- BaHfP$_2$(11-20) in #166, film thickness 3.9 Å: mTASK valence band maximum below the vacuum level 3.7 eV
- ZnWO4 in P21/c, (010) surface, 7.0 Å film: GGA-PBEsol valence band maximum below the vacuum level 7.3 eV
- BiIn2Sb3Te9 in Cm, sheet, 1 layer: BEEF-vdW valence band maximum below the vacuum level 5.2 eV
- Ga2Al3As4Sb in Imm2, (010) surface, 4.1 Å film: LDA valence band maximum below the vacuum level 5.1 eV
- ordered PtSe$_{1.5}$Te$_{0.5}$ in #10, 2D sheet, 1-layer: r²SCAN valence band maximum below the vacuum level 5.4 eV
- KMgSbCl6 in P312, (11-20) surface, 13.4 Å film: HSE valence band maximum below the vacuum level 7.4 eV
- CsY$_2$TlSe$_4$(11-20) in #187, film thickness 8.3 Å: GGA-PBEsol valence band maximum below the vacuum level 4.4 eV
- SrBeAsH(11-20) in #156, film thickness 7.9 Å: HSE valence band maximum below the vacuum level 4.6 eV
- durangite (NaAlAsO$_4$F), (010) facet, film thickness 8.5 Å: GGA-PBEsol valence band maximum below the vacuum level 4.2 eV
- ScCuO$_2$, slab model of the (11-20) surface, film thickness ~10 Å: optPBE-vdW valence band maximum below the vacuum level 4.5 eV
- half-Heusler lithium magnesium nitride(110), film thickness 5.3 Å: TASK valence band maximum below the vacuum level 3.8 eV
- ordered Cd$_{0.5}$Zn$_{0.5}$S(110) in #122, film thickness 7.9 Å: r²SCAN valence band maximum below the vacuum level 6.3 eV
- AgPS(100) in #62, film thickness 11.8 Å: r2SCAN+rVV10 valence band maximum below the vacuum level 4.7 eV
- GaAlP2 in R-3m, (11-20) surface, 7.7 Å film: r²SCAN valence band maximum below the vacuum level 5.4 eV
- double perovskite Ca$_2$AlTaO$_6$(010), film thickness 10.8 Å: mTASK valence band maximum below the vacuum level 5.7 eV
- Zn$_3$S$_2$Te(11-20) in #156, film thickness 5.9 Å: HSE valence band maximum below the vacuum level 6.2 eV